compound & symmetry & case & theory & remark & result \\
\hline
indium vanadium oxide InVO$_4$ & Cmcm & Zn$_{V}$, 1 in every 6 substituted & PBEsol & - & net spin moment of the cell 3 μB; largest spin moment on one atom 0.800 μB \\
strontium magnesium zinc oxide SrMg$_2$Zn$_2$O$_5$ & C2/m & - & r2SCAN & doubtful: the cell and its end members may not have kept one structure & energy of mixing from SrMg4O5 and SrZn4O5 in the C2/m structure -23.67 meV/atom \\
radium scandium platinum oxide Ra$_2$ScPtO$_6$ & Fm$\bar{3}$m & S$_{O}$, 1 in every 24 substituted & r2SCAN+rVV10 & - & substitution energy 3.23 eV \\
intermetallic HfPd$_2$Au & P4/mmm & (1 1 0) surface, 7.3 Å thick & HSE12s & - & work function 4.52 eV \\
WSn$_3$S$_5$Se$_3$ & Cm & As$_{S}$ (site 1 of 3), 1 in every 10 substituted & r2SCAN & - & lattice constant a 12.84 Å; lattice constant b 7.675 Å; lattice constant c 7.516 Å; mean distance from the doped site to its 3 nearest neighbours 2.645 Å; change in volume per atom 1.995 % \\
hafnium carbide Hf$_4$C$_3$ & R$\bar{3}$m & - & OFR2 & - & density of states within about 0.2 eV of the Fermi level 0.392 states/eV per atom \\
tantalum niobium molybdenum selenide Ta$_2$Nb$_2$MoSe$_{10}$ & Cm & Bi$_{Se}$ (site 8 of 10), 1 in every 30 substituted & r2SCAN+D3(BJ) & - & substitution energy 1.98 eV \\
ordered Ga$_{0.8}$Al$_{0.2}$P$_{0.4}$Sb$_{0.6}$ & R3m & Zn$_{Ga}$ (site 3 of 4), 1 in every 16 substituted & r2SCAN & - & substitution energy 0.14 eV \\
ordered CdSe$_{0.5}$Te$_{0.5}$ & P4/nmm & (1 0 0) surface, 8.3 Å thick & PET-MAD-S 1.6 (machine-learned potential) & - & surface energy 0.12 J/m² \\
lanthanum platinum aluminum germanide La$_2$Pt$_4$AlGe$_3$ & P$\bar{4}$m2 & - & r2SCAN+SOC & - & density of states within about 0.4 eV of the Fermi level 0.515 states/eV per atom \\
yttrium copper telluride Y$_2$CuTe & P2$_1$/m & Co$_{Cu}$, 1 in every 8 substituted & BLYP & - & density of states within about 0.4 eV of the Fermi level 0.728 states/eV per atom \\
intermetallic Co$_4$Ni$_3$ & Immm & (1 1 0) surface, 6.0 Å thick & PBEsol & - & work function 5.17 eV \\